LiGaS2 in Pna21, bands: hse06, direction: fastest, kelvin: 300, field: 100, length: 50, height: 0.55
functional: ensemble Monte Carlo (on r2SCAN's valleys corrected by HSE06, with an input set by hand)
remark: with an input chosen by hand
electron peak velocity v_peak: 1.339 10⁷ cm/s
field E at which electron vd reaches 90% of v_max: 140 kV/cm
field E_peak of maximum electron drift velocity: 210 kV/cm
relative decrease in electron velocity between the peak-velocity field and twice that field: 27 %
v_drift (electrons, F = 100 kV/cm): 1.04 10⁷ cm/s
ensemble-averaged electron energy at a field strength of 100 kV/cm: 0.072 eV

Y₃GaS₆ in Cmc2₁
functional: ensemble Monte Carlo (on r2SCAN's valleys corrected by HSE06)
remark: with couplings borrowed from higher states
electron peak velocity v_peak: 0.69 10⁷ cm/s
field E at which electron vd reaches 90% of v_max: 280 kV/cm
electron mobility parallel to the electric field (Monte Carlo): 45 cm2/V·s
ensemble-averaged electron energy at a field strength of 100 kV/cm: 0.050 eV
transient electron drift velocity averaged over the initial 50 nm at 100 kV/cm: 0.344 10⁷ cm/s
v_drift (electrons, F = 100 kV/cm): 0.35 10⁷ cm/s

ZnBeTe₂ in I-42d, bands: hse06, direction: fastest, kelvin: 300, field: 100, length: 50
functional: ensemble Monte Carlo (on r2SCAN's valleys corrected by HSE06)
remark: with couplings borrowed from higher states
electron peak velocity v_peak: 0.99 10⁷ cm/s
field E at which electron vd reaches 90% of v_max: 40 kV/cm
relative decrease in electron velocity between the peak-velocity field and twice that field: 8 %
v_drift (electrons, F = 100 kV/cm): 0.95 10⁷ cm/s
ensemble-averaged electron energy at a field strength of 100 kV/cm: 0.193 eV
transient electron drift velocity averaged over the initial 50 nm at 100 kV/cm: 1.14 10⁷ cm/s

MgZnGe₂As₄ in I-4, bands: hse06, direction: fastest, kelvin: 300, field: 100, length: 50, height: 0.42
functional: ensemble Monte Carlo (on r2SCAN's valleys corrected by HSE06, with an input set by hand)
remark: with an input chosen by hand
electron peak velocity v_peak: 1.89 10⁷ cm/s
field E at which electron vd reaches 90% of v_max: 3.8 kV/cm
field E_peak of maximum electron drift velocity: 5.6 kV/cm
relative decrease in electron velocity between the peak-velocity field and twice that field: 22 %
v_drift (electrons, F = 100 kV/cm): 0.54 10⁷ cm/s
ensemble-averaged electron energy at a field strength of 100 kV/cm: 0.801 eV

lead bismuth oxybromide in I4mm
functional: ensemble Monte Carlo (on r2SCAN's valleys corrected by HSE06)
remark: still rising where the simulation ends
electron peak velocity v_peak: 1.48 10⁷ cm/s

InSiS₃ in R-3, bands: hse06, direction: fastest, kelvin: 300, field: 100, length: 50
functional: ensemble Monte Carlo (on r2SCAN's valleys corrected by HSE06)
electron peak velocity v_peak: 1.22 10⁷ cm/s
field E at which electron vd reaches 90% of v_max: 53 kV/cm
field E_peak of maximum electron drift velocity: 70 kV/cm
relative decrease in electron velocity between the peak-velocity field and twice that field: 36 %
v_drift (electrons, F = 100 kV/cm): 1.04 10⁷ cm/s
ensemble-averaged electron energy at a field strength of 100 kV/cm: 0.284 eV

MgCd₂Se₃ in Imm2, bands: hse06, direction: fastest, kelvin: 300, field: 100, length: 50, height: 1.15
functional: ensemble Monte Carlo (on r2SCAN's valleys corrected by HSE06, with an input set by hand)
remark: with an input chosen by hand
electron peak velocity v_peak: 1.74 10⁷ cm/s
field E at which electron vd reaches 90% of v_max: 31 kV/cm
field E_peak of maximum electron drift velocity: 40 kV/cm
relative decrease in electron velocity between the peak-velocity field and twice that field: 33 %
v_drift (electrons, F = 100 kV/cm): 1.02 10⁷ cm/s
ensemble-averaged electron energy at a field strength of 100 kV/cm: 1.011 eV

Ag₂CdSiTe₂Se₂ in C2, bands: hse06, direction: fastest, kelvin: 300, field: 20, length: 50, alpha: 5, height: 0.17
functional: ensemble Monte Carlo (on r2SCAN's valleys corrected by HSE06, with an input set by hand)
remark: with an input chosen by hand
electron peak velocity v_peak: 0.85 10⁷ cm/s
field E at which electron vd reaches 90% of v_max: 13 kV/cm
relative decrease in electron velocity between the peak-velocity field and twice that field: 13 %
v_drift (electrons, F = 20 kV/cm): 0.848 10⁷ cm/s
ensemble-averaged electron energy at a field strength of 20 kV/cm: 0.124 eV
transient electron drift velocity averaged over the initial 50 nm at 20 kV/cm: 0.92 10⁷ cm/s

Cs₂GeSe₃ in C2/m
functional: ensemble Monte Carlo (on r2SCAN's valleys corrected by HSE06)
electron peak velocity v_peak: 0.23 10⁷ cm/s
field E at which electron vd reaches 90% of v_max: 810 kV/cm
electron mobility parallel to the electric field (Monte Carlo): 4 cm2/V·s
ensemble-averaged electron energy at a field strength of 20 kV/cm: 0.048 eV
transient electron drift velocity averaged over the initial 50 nm at 20 kV/cm: 0.01 10⁷ cm/s
v_drift (electrons, F = 20 kV/cm): 0.0082 10⁷ cm/s

Mg₃ZnO₄ in I4/mmm, bands: hse06, direction: fastest, kelvin: 300, field: 300, length: 50
functional: ensemble Monte Carlo (on r2SCAN's valleys corrected by HSE06)
electron peak velocity v_peak: 2.46 10⁷ cm/s
field E at which electron vd reaches 90% of v_max: 510 kV/cm
v_drift (electrons, F = 300 kV/cm): 1.70 10⁷ cm/s
ensemble-averaged electron energy at a field strength of 300 kV/cm: 0.086 eV
transient electron drift velocity averaged over the initial 50 nm at 300 kV/cm: 1.65 10⁷ cm/s
electron mobility parallel to the electric field (Monte Carlo): 250 cm2/V·s

YAlSe₃ in Cmcm, bands: hse06, direction: fastest, kelvin: 300, field: 100, length: 50
functional: ensemble Monte Carlo (on r2SCAN's valleys corrected by HSE06)
electron peak velocity v_peak: 1.16 10⁷ cm/s
field E at which electron vd reaches 90% of v_max: 100 kV/cm
field E_peak of maximum electron drift velocity: 150 kV/cm
relative decrease in electron velocity between the peak-velocity field and twice that field: 26 %
v_drift (electrons, F = 100 kV/cm): 1.04 10⁷ cm/s
ensemble-averaged electron energy at a field strength of 100 kV/cm: 0.098 eV

Ca4Bi2O in I4/mmm, bands: hse06, direction: fastest, kelvin: 300, field: 300, length: 50, screening: 0.145
functional: ensemble Monte Carlo (on r2SCAN's valleys corrected by HSE06, with an input set by hand)
remark: with an input chosen by hand, with imaginary phonons left out
electron peak velocity v_peak: 1.27 10⁷ cm/s
field E at which electron vd reaches 90% of v_max: 95 kV/cm
field E_peak of maximum electron drift velocity: 120 kV/cm
relative decrease in electron velocity between the peak-velocity field and twice that field: 36 %
v_drift (electrons, F = 300 kV/cm): 0.74 10⁷ cm/s
ensemble-averaged electron energy at a field strength of 300 kV/cm: 0.618 eV

NaSrAs in P-62m, bands: r2scan, direction: fastest, kelvin: 300, field: 100, length: 50
functional: Monte Carlo on r2SCAN's valleys
electron peak velocity v_peak: 1.17 10⁷ cm/s
field E at which electron vd reaches 90% of v_max: 30 kV/cm
field E_peak of maximum electron drift velocity: 40 kV/cm
relative decrease in electron velocity between the peak-velocity field and twice that field: 28 %
v_drift (electrons, F = 100 kV/cm): 0.74 10⁷ cm/s
ensemble-averaged electron energy at a field strength of 100 kV/cm: 0.540 eV

CaCl2-type platinic oxide, bands: hse06, direction: fastest, kelvin: 300, field: 20, length: 50, deformation: 0.5
functional: ensemble Monte Carlo (on r2SCAN's valleys corrected by HSE06, with an input set by hand)
remark: with an input chosen by hand, still rising where the simulation ends
electron peak velocity v_peak: 0.69 10⁷ cm/s

thallium gallium ditelluride in I4/mcm, bands: hse06, direction: fastest, kelvin: 300, field: 20, length: 50, screening: 0.0275
functional: ensemble Monte Carlo (on r2SCAN's valleys corrected by HSE06, with an input set by hand)
remark: with an input chosen by hand, with couplings borrowed from higher states
electron peak velocity v_peak: 0.32 10⁷ cm/s
field E at which electron vd reaches 90% of v_max: 39 kV/cm
relative decrease in electron velocity between the peak-velocity field and twice that field: 11 %
v_drift (electrons, F = 20 kV/cm): 0.174 10⁷ cm/s
ensemble-averaged electron energy at a field strength of 20 kV/cm: 0.051 eV
transient electron drift velocity averaged over the initial 50 nm at 20 kV/cm: 0.16 10⁷ cm/s

Li₂ThN₂ in P-3m1, bands: hse06, direction: fastest, kelvin: 300, field: 100, length: 50, height: 1.0
functional: ensemble Monte Carlo (on r2SCAN's valleys corrected by HSE06, with an input set by hand)
remark: with an input chosen by hand
electron peak velocity v_peak: 0.968 10⁷ cm/s
field E at which electron vd reaches 90% of v_max: 670 kV/cm
relative decrease in electron velocity between the peak-velocity field and twice that field: 13 %
v_drift (electrons, F = 100 kV/cm): 0.36 10⁷ cm/s
ensemble-averaged electron energy at a field strength of 100 kV/cm: 0.046 eV
transient electron drift velocity averaged over the initial 50 nm at 100 kV/cm: 0.35 10⁷ cm/s

ZnGa2GeN4 in Pmn21, bands: hse06, direction: fastest, kelvin: 300, field: 100, length: 50, alpha: 0.25
functional: ensemble Monte Carlo (on r2SCAN's valleys corrected by HSE06, with an input set by hand)
remark: with an input chosen by hand
electron peak velocity v_peak: 3.19 10⁷ cm/s
field E at which electron vd reaches 90% of v_max: 120 kV/cm
field E_peak of maximum electron drift velocity: 160 kV/cm
relative decrease in electron velocity between the peak-velocity field and twice that field: 41 %
v_drift (electrons, F = 100 kV/cm): 2.61 10⁷ cm/s
ensemble-averaged electron energy at a field strength of 100 kV/cm: 0.128 eV

defect chalcopyrite cadmium gallium telluride in I-4, bands: r2scan, direction: fastest, kelvin: 300, field: 20, length: 50
functional: Monte Carlo on r2SCAN's valleys
electron peak velocity v_peak: 0.44 10⁷ cm/s
field E at which electron vd reaches 90% of v_max: 40 kV/cm
relative decrease in electron velocity between the peak-velocity field and twice that field: 11 %
v_drift (electrons, F = 20 kV/cm): 0.288 10⁷ cm/s
ensemble-averaged electron energy at a field strength of 20 kV/cm: 0.070 eV
transient electron drift velocity averaged over the initial 50 nm at 20 kV/cm: 0.27 10⁷ cm/s

defect chalcopyrite HgAl₂Te₄, bands: hse06, direction: fastest, kelvin: 300, field: 100, length: 50, height: 0.45
functional: ensemble Monte Carlo (on r2SCAN's valleys corrected by HSE06, with an input set by hand)
remark: with an input chosen by hand
electron peak velocity v_peak: 0.81 10⁷ cm/s
field E at which electron vd reaches 90% of v_max: 33 kV/cm
relative decrease in electron velocity between the peak-velocity field and twice that field: 15 %
v_drift (electrons, F = 100 kV/cm): 0.70 10⁷ cm/s
ensemble-averaged electron energy at a field strength of 100 kV/cm: 0.409 eV
transient electron drift velocity averaged over the initial 50 nm at 100 kV/cm: 1.27 10⁷ cm/s

In₂Te₂Se in Cc, bands: hse06, direction: fastest, kelvin: 300, field: 100, length: 50, height: 0.79
functional: ensemble Monte Carlo (on r2SCAN's valleys corrected by HSE06, with an input set by hand)
remark: with an input chosen by hand
electron peak velocity v_peak: 1.12 10⁷ cm/s
field E at which electron vd reaches 90% of v_max: 17 kV/cm
field E_peak of maximum electron drift velocity: 22 kV/cm
relative decrease in electron velocity between the peak-velocity field and twice that field: 29 %
v_drift (electrons, F = 100 kV/cm): 0.51 10⁷ cm/s
ensemble-averaged electron energy at a field strength of 100 kV/cm: 0.860 eV

SrCa₃O₄ in Pm-3m
functional: ensemble Monte Carlo (on r2SCAN's valleys corrected by HSE06)
remark: still rising where the simulation ends
electron peak velocity v_peak: 1.55 10⁷ cm/s

sulvanite-type copper tantalum sulfide
functional: ensemble Monte Carlo (on r2SCAN's valleys corrected by HSE06)
electron peak velocity v_peak: 0.39 10⁷ cm/s
field E at which electron vd reaches 90% of v_max: 180 kV/cm
electron mobility parallel to the electric field (Monte Carlo): 44 cm2/V·s
ensemble-averaged electron energy at a field strength of 100 kV/cm: 0.058 eV
transient electron drift velocity averaged over the initial 50 nm at 100 kV/cm: 0.27 10⁷ cm/s
v_drift (electrons, F = 100 kV/cm): 0.28 10⁷ cm/s

SrHg₂Se₂S in Cmc2₁, bands: hse06, direction: fastest, kelvin: 300, field: 100, length: 50, deformation: 0.5
functional: ensemble Monte Carlo (on r2SCAN's valleys corrected by HSE06, with an input set by hand)
remark: with an input chosen by hand, with imaginary phonons left out, with the atoms held under strain
electron peak velocity v_peak: 1.07 10⁷ cm/s
field E at which electron vd reaches 90% of v_max: 43 kV/cm
field E_peak of maximum electron drift velocity: 54 kV/cm
relative decrease in electron velocity between the peak-velocity field and twice that field: 36 %
v_drift (electrons, F = 100 kV/cm): 0.73 10⁷ cm/s
ensemble-averaged electron energy at a field strength of 100 kV/cm: 0.741 eV

monoclinic zinc metasilicate pyroxene
functional: ensemble Monte Carlo (on r2SCAN's valleys corrected by HSE06)
remark: still rising where the simulation ends
electron peak velocity v_peak: 2.38 10⁷ cm/s